Simulation summary

When Hf2Se3 [C2/c] is calculated with DFT-r2SCAN, the formation energy is -1.4 eV per atom.
When Hf4InSn [Cmmm] is calculated with DFT-r2SCAN, the formation energy is -0.2 eV per atom.
When V5Mo6Al [Cmmm] is calculated with DFT-r2SCAN, the formation energy is -0.1 eV per atom.
When FeLaPdSb2 [P21/m] is calculated with DFT-r2SCAN, the formation energy is -0.7 eV per atom.
We ran DFT-r2SCAN on Nb5PSi2 [I4/mcm] and found that its formation energy is -0.8 eV per atom.
When Cu2Rb2S4U [C2/m] is calculated with DFT-r2SCAN, the formation energy is -1.3 eV per atom.
When ordered Cs0.5K0.5CdSb [P-3m1] is calculated with r2SCAN+rVV10, the formation energy is -0.5 eV per atom.
We ran r2SCAN+U on CrLaO6RaTi [F-43m] and found that its formation energy is -3.2 eV per atom.
We ran DFT-r2SCAN on SrCaZn2 [R3m] and found that its formation energy is -0.2 eV per atom.
When RaS2Sr [R-3m] is calculated with r2SCAN+rVV10, the formation energy is -2.4 eV per atom.
We ran r2SCAN+rVV10 on C12H16Cl3N8Ru [C2/c] and found that its formation energy is -0.2 eV per atom.
When C14H16N2O6S2 [P21/c] is calculated with r2SCAN+rVV10, the formation energy is -0.3 eV per atom.